Simulation summary

Calculations on InMn3N (Pm-3m, cubic) with SCAN yield a net magnetic moment μ of 1.94 Bohr magnetons per atom. In the lab, it shows a saturation moment per atom of 0.618 μB (perovskite, ferromagnetic, per Mn atom).
With PBEsol, we obtain for Co2Rh (P-3m1, trigonal) a net magnetic moment μ of 1.28 Bohr magnetons per atom.
With PBE+U, we obtain for BaEuCuSi3 (Fddd) a net magnetic moment μ of 0.00 Bohr magnetons per atom.
Calculations on MoV2NbS6 (R3, rhombohedral) (+0.5% biaxial strain in the (0001) plane) with PBE yield a net magnetic moment μ of 0.08 Bohr magnetons per atom.